{"compound": "Ti2AlN", "space_group": "P63/mmc", "system": "Pb substituting for Ti, 6.25% Pb", "method": "r2SCAN", "lattice constant a [Å]": 2.988, "lattice constant c [Å]": 13.99, "mean distance from the doped site to its 3 nearest neighbours [Å]": 2.691, "change in volume per atom [%]": 3.494}
{"compound": "Mo5NbPt2", "space_group": "P-4m2, no. 115", "method": "SevenNet-0 (machine-learned potential)", "transverse speed of sound in a polycrystal [km/s]": 2.044, "elastic Debye temperature [K]": 272.4}
{"compound": "SrGaSiH", "space_group": "P3m1", "system": "(11-20) surface, 4.2 Å film", "method": "PBEsol", "ionization energy [eV]": 3.88}
{"compound": "PtS8SnTi2", "space_group": "P3m1, no. 156", "system": "neutral missing S atom (VS) (site 1 of 8), 36-atom supercell", "method": "rev-vdW-DF2", "remark": "doubtful: the moment doesn't fit the electron count, so bands are partly filled on this k-mesh", "calculated gap between filled and empty levels [eV]": 0.000}
{"compound": "B2Mo3", "space_group": "P4/mbm, no. 127", "system": "substitutional Pt impurity at the Mo site (PtMo) (12-fold site), 1-in-18 replacement", "method": "PBEsol", "remark": "doubtful", "substitution energy [eV]": 0.03}
{"compound": "Ir5La2Ni5", "space_group": "Pmmm, no. 47", "method": "r2SCAN-L", "remark": "doubtful: it includes the strain energy of another functional's geometry", "energy of formation [eV/atom]": -0.45}
{"compound": "Br2Ti", "space_group": "C2/m, no. 12", "system": "two-dimensional (2D) nanosheet, 2-layer", "method": "r2SCAN+rVV10+SOC", "electron affinity [eV]": 4.24}
{"compound": "OZr2", "space_group": "P312, no. 149", "system": "neutral missing O atom (VO) (site 1 of 5), zirconium-rich, 36 atoms/cell", "method": "SevenNet-l3i5 (machine-learned potential)", "defect formation energy [eV]": -0.08}
{"compound": "Zr3SiGe2", "space_group": "C2/c", "method": "HSE06", "density of states within about 0.4 eV of the Fermi level [states/eV per atom]": 0.276}
{"compound": "AgHg2InSe4", "space_group": "I-42m", "system": "neutral Se interstitial, 32-atom cell, from the pure elements", "method": "PET-OMat-S (machine-learned potential)", "defect formation energy [eV]": 1.13}
{"compound": "FLa2NSe(110) surface", "space_group": "C2/m, no. 12", "system": "film 3.8 angstroms in thickness", "method": "HISS", "remark": "doubtful: the cells may differ in a second way, such as a distortion that only some of them made, so their differences needn't come from the stated change", "calculated band gap [eV]": 2.72}
{"compound": "InIrO4(001) surface", "space_group": "P2/c, no. 13", "system": "film 5.3 angstroms in thickness", "method": "r2SCAN", "density of states within about 0.2 eV of the Fermi level [states/eV per atom]": 0.533}